* α-cristobalite SiO₂(101) slab with 4.9 single Si–OH groups per square nanometer of surface, reaction O-H* + SiHCl3 → O-SiCl3* + H2 (first ligand exchange), 1.63 nm² supercell: RPBE//r²SCAN+rVV10 (remark: r2SCAN+rVV10 missed its lab check on barriers) activation energy from the adsorbed state 1.52 eV, E_TS relative to the separated reactants 1.72 eV, activation barrier for the reverse reaction, starting from the adsorbed products 2.40 eV, overall energy barrier including desorption (largest rise from any state to a subsequent one) 1.72 eV
* reaction SiI* → I* + Si* on Mo/Si-terminated tetragonal MoSi2(110): harmonic transition-state theory on RPBE//rev-vdW-DF2 (remark: no saddle, as the path falls straight to the products) 200 °C forward rate constant, log10(k/s⁻¹) 11.4, 300 °C forward rate constant, log10(k/s⁻¹) 11.5, 400 °C forward rate constant, log10(k/s⁻¹) 11.6, log10 of the reverse reaction rate per site in s⁻¹ at unit coverages and 300 °C 8.4
* ZnMe2 adsorbed on bare C54-TiSi2(001), adsorbed as the whole molecule, 0.64 per square nanometre: r²SCAN+rVV10 (remark: the thin slab distorts; the surface is metastable, as it has a lower form) net charge of the adsorbed species by Bader partitioning -0.46 e, ΔWF on adsorption -0.07 eV
* aluminum [Fm3̄m], Mn_Al–Mn_Al defect pair, 108-site supercell, 2.86 Å apart, on lattice sites 2.82 Å apart, sharing 4 host neighbours, parallel moments: r2SCAN (remark: this method missed its lab check on indium's pairs in Cu and Ag; may not be converged with the k-mesh) E_bind (> 0 attractive, < 0 repulsive) -0.028 eV